First-principles data

formula & space group & system & method & result \\
\hline
As$_{2}$Fe$_{2}$K & I4/mmm, #139 & +1% uniaxial strain along [100], other dimensions held & r2SCAN & magnetic moment per atom 0.45 μB per atom \\
AlBN$_{2}$ & Pmmn, #59 & - & rev-vdW-DF2 & longest N–neighbour distance in the first coordination sphere 1.544 Å \\
Eu$_{2}$Ge$_{3}$Si$_{2}$Y & Fdd2, #43 & - & PBE+U & E$_{f}$ -0.50 eV atom⁻¹ \\
Hf$_{2}$S$_{8}$TiZr & P2/m, #10 & - & PBE+D3(BJ) & mean atomic volume 20.9 Å3/atom \\